formula & symmetry & case & theory & formation energy [eV per atom] & observed \\
\hline
K2S2O5 & P21/m & - & r²SCAN & -1.69 & formation enthalpy = -362.6 kcal/mol (298 K) \\
strontium beryllium tungsten oxide (SrBe$_{2}$WO$_{6}$) & I4$_{1}$/a & - & r²SCAN & -2.74 & - \\
hafnium nitride iodide (HfNI) & R$\bar{3}$m & - & r2SCAN+D4 & -1.64 & - \\
strontium tin iodide (Sr$_{2}$SnI$_{6}$) & P$\bar{3}$m1 & - & r2SCAN+rVV10 & -1.46 & - \\
half-Heusler ZnNaAs & - & - & r2SCAN+rVV10 & -0.36 & - \\
lithium platinum germanide (LiPtGe) & Pnma & no spin & r²SCAN & -0.66 & - \\
CuSb$_{2}$As$_{2}$I & P$\bar{1}$ & - & r²SCAN & -0.06 & - \\
manganese cobalt boride (MnCoB) & Ima2 & - & r²SCAN & -0.29 & - \\
gadolinium copper silicide (Gd$_{3}$CuSi$_{3}$) & Imm2 & - & r²SCAN & -0.77 & - \\
half-Heusler AuLiSb & - & - & PBE & -0.47 & - \\
Tc4CH & Cmcm & - & r²SCAN & 0.06 & - \\
β-Fe$_{2}$O$_{5}$P & - & - & r2SCAN+rVV10 & -2.04 & - \\